HISS + one-dimensional multiphonon theory with HSE06 coupling gives Mg on Si's site next to Ti on Si's site in β-Si3N4 in P63/m (net spin 1 μB at charge -1 and 0 μB at charge -2) (remark: from an extrapolated curve; near or past the s-wave limit, so it only shows fast capture; such values missed their lab check badly, and real capture can be far faster) a direct nonradiative multiphonon hole capture cross section at T = 300 K, initial charge state -2 of 1.7e-14 cm².
r2SCAN gives a Ga atom (with a share of the trapped electrons; neighbours O at 1.85, 1.87 and 1.94 Å; nearest metal Ga at 2.45 Å; 1.4 Å from the defect) at an O vacancy (charge 0; the missing O was bonded to 3 Ga; nearest metals Ga at 1.4 Å, Ga at 1.9 Å, Ga at 2.3 Å, In at 3.4 Å and Ga at 3.7 Å) in In-Ga-O in the amorphous phase (In:Ga at. ratio 1:1) (remark: not checked against measurements; a learned potential made the glass; with the core hole its sign may differ) an initial-state ΔBE(Ga 1s) vs. the Ga mean in the defect-free film of -0.36 eV and an initial-state Ga 1s core-level binding energy shift relative to the same atom in the defect-free structure of -0.13 eV.